crystal; space group; case; method; remark; equilibrium charge state q at the dislocation core for E_F = E_VBM + E_g/2 [e]; thermodynamically stable defect charge state in bulk, midgap Fermi level [e]; charge transition level ε(+1/0) at the dislocation core, relative to the bulk VBM [eV]
cubic SiC (silicon carbide); F-43m, cubic; Ta substituting for Si at the Si core of a 30° Shockley partial, Burgers vector 1/6⟨112⟩, line along ⟨110⟩, glide plane (111), core structure: glide set, with its core atoms paired along the line, one defect per 12.3 Å of line; HSE06 on r2SCAN geometries; not checked against measurements; 1; 1; 2.19